SG4 run on Ti2Ni2SiGe in #11, at 8 GPa (remark: doubtful: the average over energy may be far from the value at the Fermi level itself, and can even change the other way) finished: density of states within about 0.4 eV of the Fermi energy = 0.512 states/eV per atom
HSE06 run on UPd2Si2 in #139, +2.4% biaxial strain in the (001) plane finished: density of states within about 0.4 eV of the Fermi energy = 0.570 states/eV per atom
LDA run on Cd7Se6Te in C2/m finished: density of states within about 0.4 eV of the Fermi energy = 0.297 states/eV per atom
r2SCAN run on LaCr4Se8 in #166, no spin finished: density of states within about 0.4 eV of the Fermi energy = 1.505 states/eV per atom, energy difference ΔE relative to the ferromagnetically initialised solution = 1886 meV per Cr atom
r2SCAN run on CrAs2 in #205 finished: density of states within about 0.4 eV of the Fermi energy = 0.775 states/eV per atom, spin polarization near the Fermi level = 4.69 %, largest local magnetic moment (spin contribution) = 3.121 μB, relative total energy (C2/m phase taken as zero) = -51.84 meV per atom
MS0 run on TaSn4S7Se3 in P3m1 finished: density of states within about 0.4 eV of the Fermi energy = 0.156 states/eV per atom
PBEsol+SOC run on CoAg6Al in #123 finished: density of states within about 0.4 eV of the Fermi energy = 0.596 states/eV per atom, largest local magnetic moment (spin contribution) = 1.657 μB, magnitude of the largest atomic orbital magnetic moment = 0.166 μB
LDA run on Zr2CoSi3 in #194 finished: density of states within about 0.4 eV of the Fermi energy = 0.513 states/eV per atom
PBEsol run on Bi8O8Te3S in #123, +1.5% shear strain between [110] and [001] finished: density of states within about 0.4 eV of the Fermi energy = 0.043 states/eV per atom, ΔE vs. the undeformed cell = 0.310 meV per atom, shear stress = 0.346 GPa
TM run on WAs in #63, -1.5% biaxial strain in the (001) plane finished: density of states within about 0.4 eV of the Fermi energy = 0.573 states/eV per atom
PBEsol run on Zr2MnIr2CuAl2 in #115, P-4m2 order with 67% unlike pairs finished: density of states within about 0.4 eV of the Fermi energy = 0.452 states/eV per atom, E − E(P-4m2 order, 100% unlike pairs) = 60.26 meV per atom
HSE06 run on In2AsP in #74 finished: density of states within about 0.4 eV of the Fermi energy = 0.417 states/eV per atom